First-principles data

amorphous Al<sub>2</sub>O<sub>3</sub> bearing 7.2 OH groups per square nanometer, S atom (bonded to H and C, and to Al of the surface) of intact adsorbed HexSH, coverage 0.45 per nm² by r²SCAN on r²SCAN+rVV10 geometries (remark: one small patch, and a learned potential made the glass; the surface is metastable, as it has a lower form) => Bader atomic charge q(S) in the electronic ground state -0.04 e, q<sub>Bader</sub>(S) with the core hole (hole charge included) -0.09 e, increase in the adsorbate's Bader electron population with the core hole (an overestimate of the charge transfer) 0.13
one additional S atom incorporated in an amorphous Ti<sub>35</sub>Al<sub>15</sub>N<sub>50</sub> matrix, in one cell, at the most stable site, with nearby atoms Ti 2.35, Ti 2.39, Ti 2.45, Ti 2.50, Al 2.54, Ti 2.60 Å away by r2SCAN meta-GGA (remark: a most stable site has a host atom moved to another place, and a lower one may have been missed; a learned potential made the glass) => QTAIM charge on S -1.44 e, rough estimate of the partial volume of sulfur 2.5 Å^3, maximum host-atom displacement (Al atom) 2.35 Å
trigonal ditantalum nitride (P-31m, trigonal), S at a vacancy trap on the Ta sublattice, S next to 5 Ta and 1 N, host N displaced off the lattice sites by r2SCAN meta-GGA => net Bader charge of sulfur -1.33 e, S Bader volume 17.8 Å^3
cubic rhodium (Fm-3m, cubic), brittle cleavage along a (111) sheet of S solutes occupying Rh lattice sites, 4.0 S per nm² or 1 per 4 primitive cells of the plane, neutral cell, cut between atomic planes 2.19 Å apart, with S in the crystal before cleaving by r2SCAN meta-GGA (remark: r2SCAN probably overstates the clean faces' magnetism) => net Bader charge of sulfur -0.26 e, d<sub>min</sub>(S-Rh) 2.245 Å, expansion perpendicular to the sheet 0.07 Å